Calculated properties

Calculations on the W-H pair (W_{Hf}–Hᵢ) in monoclinic hafnium(IV) oxide (charge +1, spin 1, about C1 symmetry, nucleus: Hf with 7 O at 2.03 to 2.27 Å, 3.45 Å from the atom with the most spin) with DD-PBE0 on HSE06 geometries (remark: hardly checked against measurements for such a metal; the isotropic part lacks core polarization) yield an isotropic ¹⁷⁷Hf hyperfine coupling a of 5.74 MHz and an axial ¹⁷⁷Hf hyperfine coupling b (A∥ = a + 2b) of 0.26 MHz.